Computed values

| Crystal | Symmetry | System | Method | Remark | Result |
|---|---|---|---|---|---|
| paraelectric LiNbO3 | R-3c | - | mBEEF | - | m_h* (harmonic average over directions) 1.828 m_e |
| NaTl2TaSe4 | I-42m | - | GAM | - | average electron effective mass 0.61 m_e |
| Pd4Cu3Ag2 | Immm | - | PET-MAD-S 1.6 (machine-learned potential) | - | bulk modulus 134 GPa |
| Pd3S | Cmcm | - | HSE06 | - | density of electronic states g(E) within roughly 0.2 eV on either side of the Fermi level 0.187 states/eV per atom |
| Cs2HfBr5I | I4mm | - | PBEsol | - | atomic volume 36.4 Å³/atom |
| NbMnPtAl | F-43m | - | HSE06 | - | formation energy -0.38 eV/atom |
| Co2PtCu8 | C2/m | - | EAM (force field) | - | min. optical phonon freq. at Γ (imag. as negative) 96.85 cm-1 |
| CuS2O7 | P-1 | - | LDA+U | - | net magnetization 0.10 Bohr magnetons per atom |
| Ni3Sn2Bi | Cmcm | - | HSE06 | - | density of electronic states g(E) within roughly 0.4 eV on either side of the Fermi level 0.355 states/eV per atom |
| V4ZnC2As | P-6m2 | - | r²SCAN | - | density of electronic states g(E) within roughly 0.2 eV on either side of the Fermi level 0.517 states/eV per atom; shear modulus (VRH average) 120.8 GPa; VRH Young's modulus 296.8 GPa; second-order elastic constant C11 340.8 GPa; second-order elastic constant C12 86.09 GPa; second-order elastic constant C13 123.1 GPa |
| Ti3Sn | Pm-3m | on the lattice of Sc3Sn | r²SCAN | - | average nearest-neighbor distance ⟨d_NN⟩ 3.192 Å; average distance from the Ti site to its 12 nearest neighbors 3.192 Å |
| Ca8BiPTe4Br2 | C222 | - | HSE06 | - | atomic volume 31.0 Å³/atom |
| Li3AgSc4Se8 | P-3m1 | - | PBEsol | - | bulk modulus 56 GPa |
| PbTiAs2O8 | C2/m | - | WC | doubtful | average electron effective mass 1.16 m_e |
| WRu2Ni3Al4 | P4mm | +2% [110] uniaxial strain | r²SCAN | - | calculated bandgap energy 0.00 eV |
| Sc3Cu2Ag3 | P-62m | - | SevenNet-l3i5 (machine-learned potential) | - | formation energy -0.27 eV/atom |